Simulation summary

Σ11(113) grain boundary in Rh with N at interstitial site 1 (2-fold supercell); HSE06 (our DFT code, on a learned potential's structure, coarse mesh); E_seg per defect: -0.38 eV
the insertion of SiH(NH2) into H3C-SiH3; CCSD(T) (PySCF, basis: cc-pV(T+d)Z); ΔrE: -140.84 kJ/mol